- second intermediate in the aqueous cleavage of the Si-N bond of SiF3-NHSiH3 (a cluster model of silicon nitride) by acid hydrolysis with H3O⁺, 3 further explicit waters, etchant at 1 mol/L, associative path; at this point: adduct: ωB97M-V/SMD//B3LYP-D4 (remark: a structure keeps a stray imaginary mode) Si-N Wiberg bond order (bond to the leaving group) 0.45, intrinsic atomic orbital charge on the central Si 2.02 e, intrinsic atomic orbital charge on the leaving N -0.95 e, Si-O Wiberg bond order (new bond) 0.68
- HfO$_2$/SiO$_2$ doped with La on (001)-oriented Si, O atom (bonded to 1 Si at 1.61 Å and 2 La at 2.37 to 2.44 Å; 0.2 Å into the amorphous HfO2 from the SiO2/HfO2 interface nearest the channel's upper face) in a stack: r2SCAN ΔSCF on HSE06 geometries (remark: atoms' shifts narrowly missed their lab check; one small model of the interface; includes this model's interface dipole) core-level O 1s binding-energy shift (relative to the mean line inside the amorphous SiO2 on the channel's upper face) -1.70 eV
- amorphous Al2O3 with 7.2 OH per nm², reaction benzotriazole → C6H4N3* + H* (by N-H scission), 1.11 nm² cell, gas at 10 Pa: transition-state theory on r2SCAN+rVV10 (remark: this method missed its lab check on sticking probabilities; a higher saddle may lie on the way; includes a surface proton's move; one patch of a glass that a learned potential made; other bonds change too; the product can fall back, so it assumes a further step that takes 1 s; the slab has a lower form; with estimated vibrations) log10 of the net rate per site in s⁻¹, ignoring competing reactions (150 °C) -5.6, log10 of the net rate per site in s⁻¹, ignoring competing reactions (250 °C) -5.0, log10 of the net rate per site in s⁻¹, ignoring competing reactions (350 °C) -6.4, log10 of the net rate per site in s⁻¹, ignoring competing reactions (450 °C) -7.6
- (2×2)-O/Ru(0001) (0.25 ML, hcp hollow), Cl atom (bonded to Ru of the surface; one of 3 alike) of reacted SnCl4 (split into Cl3Sn (on O and Ru) and Cl (on Ru)), coverage 0.99 per nm²: r2SCAN ΔSCF on r2SCAN+rVV10 geometries (remark: not checked against measurements; other products may be lower) core-level Cl 2p3/2 binding-energy shift (relative to Cl bonded to Sn in gaseous SnCl4, after adding the adsorbate-free surface's work function) -3.14 eV, initial-state part of the Cl 2p3/2 shift (relative to Cl bonded to Sn in gaseous SnCl4, after adding the adsorbate-free surface's work function) -0.47 eV, final-state (screening) part of the Cl 2p3/2 shift (relative to Cl bonded to Sn in gaseous SnCl4, after adding the adsorbate-free surface's work function) -2.67 eV